{"compound": "GePbCSn", "space_group": "P3m1", "method": "PBEsol", "remark": "doubtful", "DOS near E_F (about ±0.4 eV) [states/eV per atom]": 0.344}
{"compound": "Ga₃PAs₂", "space_group": "Imm2", "method": "PET-MAD-S 1.6 (machine-learned potential)", "heat of formation [eV atom⁻¹]": -0.46}